O-deficient site (V_O) with added S close to the a-SiO2/a-InGaZnO4 interface, 3.3 angstroms inside the InGaZnO4 (amorphous) from interface 1 by TASK (remark: one site in one model; a metastable level in HSE06; the glass itself may hold the carrier; includes a wider rearrangement of the stack; an unsure charge correction; its depth differs with its charge; the same calculation in HSE06 missed its lab check) → Fermi level above the amorphous InGaZnO4 VBM at which charge states +3 and +2 have equal formation energy 0.37 eV
Al replacing Ga, plus added F, near the interface of an amorphous HfO2 layer on amorphous InGaZnO4, 1.0 angstroms inside the InGaZnO4 (amorphous) from interface 1 by DFT (r2SCAN) (remark: one site in one model; the glass itself may hold the carrier; the passivant doesn't stay bonded at the defect; includes a wider rearrangement of the stack; involves a charge at which the stack's own anions bond to each other; the same calculation in HSE06 missed its lab check) → Fermi level above the amorphous InGaZnO4 VBM at which charge states +1 and -1 have equal formation energy 1.09 eV
N replacing O, plus added H, near the interface of an amorphous Al2O3 layer on amorphous InGaZnO4, 2.7 angstroms inside the Al2O3 (amorphous) from interface 1 by DFT (r2SCAN) (remark: one site in one model; a metastable level in HSE06; the glass itself may hold the carrier; the passivant doesn't stay bonded at the defect; includes a wider rearrangement of the stack; the same calculation in HSE06 missed its lab check) → Fermi level above the amorphous InGaZnO4 VBM at which charge states +3 and +2 have equal formation energy 1.16 eV, Fermi level above the amorphous InGaZnO4 VBM at which charge states +2 and +1 have equal formation energy 0.64 eV